Calculated properties

the gas-phase dissociative ionization e⁻ + TiCl2Br2 → TiCl2Br + Br⁺ + 2 e⁻ by B2GP-PLYP-D3(BJ)//ωB97X-D3(BJ) (remark: not checked against measurements) => thermochemical threshold energy at 0 K 15.13 eV
the product complex of the gas-phase ligand exchange Al(CH3)2Cl + BH3 → AlH(CH3)Cl + BH2CH3, singlet by PW6B95-D3(BJ)//ωB97X-D3(BJ) (remark: not checked against measurements) => enthalpy at 298 K relative to the separated reactants -149.9 kJ/mol
Hhfac adsorbed on Rh(211), Hhfac: hexafluoroacetylacetone (enol) by detailed balance with unit sticking on rev-vdW-DF2 (remark: this method missed its lab check on binding energies) => log10 of the desorption rate constant in s⁻¹ (200 °C) -3.8, log10 of the desorption rate constant in s⁻¹ (300 °C) 0.2, log10 of the desorption rate constant in s⁻¹ (400 °C) 2.9
OH-terminated amorphous Al2O3 (7.2 OH nm⁻²), reaction Mo(cht)(CO)3 → Mo(cht)(CO)2* + CO (Mo(cht)(CO)3 = tricarbonyl(cycloheptatriene)molybdenum) at a full inhibitor layer of bis(dimethylamino)dimethylsilane (bound by SiMe2(NMe2)2 + H* → SiC4H12N* + C2H7N; 1.8 per nm²), 1.11 nm² slab cell, gas phase at 10 Pa by transition-state theory on rev-vdW-DF2//r2SCAN+rVV10 (remark: not checked against measurements; from a constrained structure, not a true saddle; one patch of a glass that a learned potential made; the constraint may raise the top; the slab has a lower form; with estimated vibrations) => log10 of the net rate per site in s⁻¹, ignoring competing reactions (150 °C) -26.7, log10 of the net rate per site in s⁻¹, ignoring competing reactions (250 °C) -22.1, log10 of the net rate per site in s⁻¹, ignoring competing reactions (350 °C) -18.9
low-density amorphous InGaZnO4 (4.75 g/cm³), O atom (bonded to 1 In and 2 Ga; 3.35 Å from the defect) at an O vacancy (charge 0; the missing O was bonded to 2 In, 1 Ga and 1 Zn; nearest metals Zn at 1.8 Å, Ga at 1.9 Å, In at 2.6 Å, In at 2.6 Å and Ga at 3.3 Å) by r2SCAN meta-GGA (remark: not checked against measurements; a learned potential made the glass; with the core hole its sign may differ) => initial-state O 1s binding-energy shift (relative to its element's mean in the defect-free film) -0.23 eV, initial-state O 1s binding-energy shift (relative to the same atom without the defect) -0.29 eV
N2H4 adsorbed on bare monoclinic HfO2(-111), coverage 0.76 per nm², intact by r2SCAN+rVV10 => shortest bond from adsorbate N to surface Hf 2.44 Å, shortest hydrogen bond (N-H···O, from the adsorbate's H to the acceptor) 1.88 Å, largest change in N-H bond length on adsorption 0.030 Å, largest change in N-N bond length on adsorption 0.022 Å
bare Cu(111), ordered monolayer of the phosphonic acid C4H11O3P (R-PO(OH)2 → RPO3* + H2, R = butyl), 4.55 molecules per nm², 1 per cell by r2SCAN+rVV10 on rev-vdW-DF2 geometries (remark: this kind of calculation missed its lab check; such changes were mostly too negative) => change in work function on coating -1.17 eV
bixbyite In2O3 (Ia-3), substitutional lithium on the indium site, charge -1, spin 1/2, on the In site with 6 O at a mean 2.19 Å, about C1 symmetry, nucleus: In with 6 O at 2.11 to 2.20 Å, 2.17 Å from the atom with the most spin by r2SCAN on HSE06 geometries (remark: this charge is never the stable one; the isotropic part lacks core polarization) => isotropic ¹¹⁵In hyperfine coupling a -115 MHz, axial ¹¹⁵In hyperfine coupling b (A∥ = a + 2b) -3.37 MHz